Calculated properties

Calculations on TaNi4 in I4/m with r²SCAN yield a m(Ni) of 0.09 μ_B. Calculations on Hf2V3Ge in P63/mmc with r²SCAN yield a m(Hf) of -0.04 μ_B. With r2SCAN+rVV10, we obtain for Cs<sub>2</sub>LiCdSb<sub>2</sub> in Ibam, No. 72 a m(Sb) of 0.10 μ_B. With r²SCAN, we obtain for Cr<sub>2</sub>Mn<sub>3</sub>C<sub>2</sub> in C2/c, No. 15 a m(Cr) of -2.03 μ_B and a m(C) of -0.08 μ_B.